Within hybrid DFT (HSE06), Ga substituting for Si at the Sc3Si5(11-20)/Si(001) interface (areal density 1.12 × 10¹⁴ cm⁻²) (remark: a lone dopant may differ; an idealized interface; the same calculation in r2SCAN failed its lab check) is found to have a shift of the electron barrier (doped less clean) of 0.16 eV.
Within hybrid DFT (HSE06), Pt(110) contact on β-Ga2O3(100) with Ga replaced by Mg at the interface (areal density 1.89 × 10¹⁴ cm⁻²) (remark: a lone dopant may differ; an idealized interface; the same calculation in r2SCAN failed its lab check on Si and Ge) is found to have a shift of the electron barrier (doped less clean) of 0.65 eV.
C substituting for Si at the IrSi(001)/Si(111) interface (areal density 0.65 × 10¹⁴ cm⁻²) was studied in DFT (r2SCAN) (remark: another sort of site lies lower; an idealized interface; this method failed its lab check), where its shift of the electron barrier (doped less clean) equals 0.00 eV.
Within DFT (r2SCAN), TiN(001)/In0.5Ga0.5As(001) interface with Zn substituted for Ga or In (areal density 0.72 × 10¹⁴ cm⁻²) (remark: the Fermi level reaches a band edge; includes band bending; an idealized interface; this method failed its lab check on Si and Ge) is found to have a shift of the electron barrier (doped less clean) of 0.56 eV.
Si(001)/NiSi(001) heterointerface with S atoms occupying Si sites (areal density 0.56 × 10¹⁴ cm⁻²) was studied in DFT (r2SCAN) (remark: a nearly equal site gives another shift; an idealized interface; this method failed its lab check), where its shift of the electron barrier (doped less clean) equals -0.12 eV.
Within hybrid DFT (HSE06), Si(001)/TiN(001) heterointerface with As atoms occupying Si sites (areal density 1.35 × 10¹⁴ cm⁻²) (remark: a coarse k-mesh; an idealized interface; the same calculation in r2SCAN failed its lab check) is found to have a shift of the electron barrier (doped less clean) of -0.30 eV.
Se impurity on the Si site at the interface between C54-phase TiSi2(010) and Si(001) (areal density 1.35 × 10¹⁴ cm⁻²) was studied in DFT (r2SCAN) (remark: an idealized interface; this method failed its lab check), where its shift of the electron barrier (doped less clean) equals -0.03 eV.
Within DFT (r2SCAN), boron replacing germanium or silicon at the interface of NiSi0.5Ge0.5(10-1) on Si0.5Ge0.5(111) (areal density 0.94 × 10¹⁴ cm⁻²) (remark: the Fermi level reaches a band edge; an idealized interface; this method failed its lab check) is found to have a shift of the electron barrier (doped less clean) of 0.24 eV.
Within hybrid DFT (HSE06), hydrogen on an interstitial interface site of a TiN(001) film on Si(001) (areal density 1.35 × 10¹⁴ cm⁻²) (remark: a coarse k-mesh; an idealized interface; the same calculation in r2SCAN failed its lab check) is found to have a shift of the electron barrier (doped less clean) of -0.03 eV.
Within DFT (r2SCAN), interstitial O at the CoSi2(001)/Si0.5Ge0.5(001) interface (areal density 1.62 × 10¹⁴ cm⁻²) (remark: an idealized interface; this method failed its lab check) is found to have a shift of the electron barrier (doped less clean) of 0.06 eV.
Within DFT (r2SCAN), Si_Ga substitutional defect at the interface between Pd(001) and GaAs(001) (areal density 0.78 × 10¹⁴ cm⁻²) (remark: an idealized interface; this method failed its lab check on Si and Ge) is found to have a shift of the electron barrier (doped less clean) of -0.04 eV.
sevenfold CoSi2(001)/Si(001) interface with Sn substituted for Si (areal density 0.84 × 10¹⁴ cm⁻²) was studied in DFT (r2SCAN) (remark: an idealized interface; this method failed its lab check), where its shift of the electron barrier (doped less clean) equals -0.02 eV.
N substituting for Si at the TiSi(001)/Si(111) interface (areal density 1.95 × 10¹⁴ cm⁻²) was studied in DFT (r2SCAN) (remark: another sort of site lies lower; a lone dopant may differ; an idealized interface; this method failed its lab check), where its shift of the electron barrier (doped less clean) equals -0.13 eV.
In substituting for Si at the TiSi(111)/Si(001) interface (areal density 0.56 × 10¹⁴ cm⁻²) was studied in DFT (r2SCAN) (remark: a nearly equal site gives another shift; an idealized interface; this method failed its lab check), where its shift of the electron barrier (doped less clean) equals 0.08 eV.
O interstitial at the TiSi(010)/Si(110) interface (areal density 0.8 × 10¹⁴ cm⁻²) was studied in DFT (r2SCAN) (remark: a nearly equal site gives another shift; an idealized interface; this method failed its lab check), where its shift of the electron barrier (doped less clean) equals 0.02 eV.
fluorine on an interstitial interface site of a TiN(001) film on Si(001) (areal density 0.67 × 10¹⁴ cm⁻²) was studied in DFT (r2SCAN) (remark: an idealized interface; this method failed its lab check), where its shift of the electron barrier (doped less clean) equals 0.01 eV.
Within DFT (r2SCAN), Te_As substitutional defect at the interface between Au(001) and GaAs(001) (areal density 1.56 × 10¹⁴ cm⁻²) (remark: a lone dopant may differ; an idealized interface; this method failed its lab check on Si and Ge) is found to have a shift of the electron barrier (doped less clean) of -0.31 eV.
Within DFT (r2SCAN), Pt dopant on the interfacial Ni site of the NiGe(010)/Ge(001) contact (areal density 1.55 × 10¹⁴ cm⁻²) (remark: the Fermi level reaches a band edge; an idealized interface; this method failed its lab check) is found to have a shift of the electron barrier (doped less clean) of -0.03 eV.
W dopant on the interfacial Ni site of the NiSi(100)/Si(111) contact (areal density 0.65 × 10¹⁴ cm⁻²) was studied in DFT (r2SCAN) (remark: an idealized interface; this method failed its lab check), where its shift of the electron barrier (doped less clean) equals 0.00 eV.
Mg-for-Ga substitution at the HfN(111)/GaN(0001) interface (areal density 0.71 × 10¹⁴ cm⁻²) was studied in DFT (r2SCAN) (remark: another sort of site lies lower; an idealized interface; this method failed its lab check on Si and Ge), where its shift of the electron barrier (doped less clean) equals 0.22 eV.
Ge substituting for Si at the TiSi(010)/Si(110) interface (areal density 1.59 × 10¹⁴ cm⁻²) was studied in DFT (r2SCAN) (remark: an idealized interface; this method failed its lab check), where its shift of the electron barrier (doped less clean) equals 0.00 eV.
Bi in place of Si at the interface of MoSi2(110) on Si(001) (1.12×10¹⁴ per cm²) was studied in hybrid DFT (HSE06) (remark: a nearly equal site gives another shift; an idealized interface; the same calculation in r2SCAN failed its lab check), where its shift of the electron barrier (doped less clean) equals -0.07 eV.
Within hybrid DFT (HSE06), In in place of Ge at the interface of TiGe2(010) on Ge(001) (1.24×10¹⁴ per cm²) (remark: an idealized interface; the same calculation in r2SCAN failed its lab check) is found to have a shift of the electron barrier (doped less clean) of 0.09 eV.
Within DFT (r2SCAN), Mg substituting for Ga at the NiAl(001)/GaAs(001) interface (areal density 1.56 × 10¹⁴ cm⁻²) (remark: a lone dopant may differ; an idealized interface; this method failed its lab check on Si and Ge) is found to have a shift of the electron barrier (doped less clean) of 0.09 eV.